Computed values

- tungsten monocarbide [#187], manganese diffusion by exchange with a vacancy, substitutional on the W site, paired with V_W: RPBE on r²SCAN geometries (remark: the same calculation in r2SCAN missed its lab check) extrinsic diffusion activation energy (fixed vacancy concentration) 3.55 eV
- Al3Sc [Pm-3m], Au migration by the vacancy mechanism, on Al's site, paired with a vacancy of Al: r²SCAN (remark: this method missed its lab check) extrinsic diffusion activation energy (fixed vacancy concentration) 1.17 eV
- tungsten hemicarbide [#162], titanium diffusion by exchange with a vacancy, substitutional on the W site, paired with V_W: optB86b-vdW on r²SCAN geometries (remark: the same calculation in r2SCAN missed its lab check) extrinsic diffusion activation energy (fixed vacancy concentration) 2.94 eV
- ruthenium monoaluminide [#221], cobalt diffusion by exchange with a vacancy, substitutional on the Al site, paired with V_Al: RPBE on r²SCAN geometries (remark: the same calculation in r2SCAN missed its lab check; an upper bound; the vacancy wasn't relaxed in its final electronic state) extrinsic diffusion activation energy (fixed vacancy concentration) 2.89 eV